Computed values

HSE06 hybrid DFT predicts that P substituting for S (site 3 of 3) in BaAu2SiS3Se [P1] (16.7% P) has a calculated widest gap in the density of states around EF of 1.191 eV and a calculated energy gap between occupied and unoccupied states of 0.000 eV.

r2SCAN meta-GGA gives Kr_i× in Br2 Co1 H4 O2 [C2/m, monoclinic] (27 atoms per supercell) (remark: doubtful) a calculated widest gap in the density of states around EF of 1.550 eV.